Calculated properties

## Ba5In4Te4Se7 (space group Imm2, orthorhombic)
r²SCAN+rVV10 results
shear modulus G: 14.3 GPa
elastic modulus: 37.4 GPa
Poisson ratio (ν): 0.31
calculated density: 5.40 g/cm³
B: 32.6 GPa
A^U: 1.4